Simulation summary

At the DFT-r2SCAN level, rubidium barium niobium oxide (RbBa2Nb3O10) (Cmcm) shows an enthalpy of formation of -3.0 eV atom⁻¹.
At the DFT-r2SCAN level, the Lu-Pd-In compound LuPdIn (P-62m) (without spin polarization) shows a shear elastic modulus of 32 GPa and a Young's modulus of 88 GPa.
At the DFT-HSE06 level, gallium aluminum telluride (Ga2AlTe3) (C2/m) shows a calculated direct band gap of 1.96 eV.
According to r²SCAN+rVV10, PdSe2I2Br4 (P-1) has a density of 4.79 g/cm3, an energy relative to competing phases of 25 meV atom⁻¹ and a cohesive energy per atom of 2.26 eV atom⁻¹.
At the r²SCAN+U level, CsFeZrF7 (Cmcm) shows an enthalpy of formation of -3.5 eV atom⁻¹.
At the DFT-HSE06 level, GeO2 (Cmcm) shows a calculated direct band gap of 3.60 eV, a density of 5.39 g/cm3 and an energy relative to competing phases of 144 meV atom⁻¹. In experiments on GeO2 (phase not stated), the density is 4.25 g/cm³. In experiments on GeO2 (rutile, P42/mnm), the optical gap is 5.35 eV (direct-allowed transition).
According to DFT-HSE06, manganese iron selenide (Mn3Fe2Se6) (C2) has a calculated band gap of 1.9 eV.
At the DFT-r2SCAN level, KCsKr4Te (P-6m2) shows a cell volume per atom of 45 A^3/atom.
At the r²SCAN+U level, rubidium iron fluoride (RbFeF4) (Pbcm) shows a density of 3.93 g/cm3 and an energy relative to competing phases of -12 meV atom⁻¹.
At the r²SCAN+rVV10 level, lithium ytterbium antimonide (LiYbSb) (Pnma) shows a total magnetic moment per atom of 0.0 μ_B/atom.
According to DFT-PBE, Pd3Ga (Cmcm) has a total magnetic moment per atom of 0.0 μ_B/atom.
According to r²SCAN+U, rubidium manganese fluoride (RbMnF5) (P4/mmm) has a calculated band gap of 2.3 eV.
According to DFT-r2SCAN, CuGe4P3 (Pc) has a density of 4.64 g/cm3, an energy relative to competing phases of 2 meV atom⁻¹ and a cohesive energy per atom of 3.80 eV atom⁻¹.
At the DFT-PBE level, NaB2F7 (C2/c) (without spin polarization) shows a cell volume per atom of 14 A^3/atom.
At the r²SCAN+rVV10 level, rubidium lutetium fluoride (RbLu2F7) (Cmmm) shows an enthalpy of formation of -4.2 eV atom⁻¹.
At the DFT-PBE level, SmBS3 (Pna21) shows a density of 4.26 g/cm3 and an energy relative to competing phases of 13 meV atom⁻¹.
According to HSE06+D3, ordered InSb0.5As0.5 (I-42d) has a total magnetic moment per atom of 0.0 μ_B/atom.
At the PBE force theorem, Monte Carlo level, silver chromium selenide (AgCrSe2) (R3m) (transition: Curie) shows a Curie temperature TC from force-theorem exchange parameters of 131 K.
At the DFT-PBE level, iron oxide (Fe2O3) (Cmc21) shows an enthalpy of formation of -1.3 eV atom⁻¹. As measured, Fe2O3 (hematite, R-3c) has a formation enthalpy of -824.4 kJ/mol (298 K).
At the HSEsol level, cesium copper antimonide (Cs2CuSb) (Cmme) shows a calculated band gap of 1.8 eV.
According to r²SCAN+rVV10, LuBi2O4Cl (P4/mmm) has a density of 8.92 g/cm3, an energy relative to competing phases of -66 meV atom⁻¹ and a cohesive energy per atom of 5.08 eV atom⁻¹.
According to DFT-r2SCAN, the Ti-Pt-Sn compound Ti2Pt3Sn3 (P63/mcm) (without spin polarization) has an enthalpy of formation of -0.7 eV atom⁻¹.
At the r²SCAN+D4 level, P2NHF4 (C2/c) shows a total magnetic moment per atom of 0.0 μ_B/atom.
According to DFT-r2SCAN, Cu2Cr2O7Cl2 (C2) has a density of 3.21 g/cm3, an energy relative to competing phases of 28 meV atom⁻¹ and a cohesive energy per atom of 4.19 eV atom⁻¹.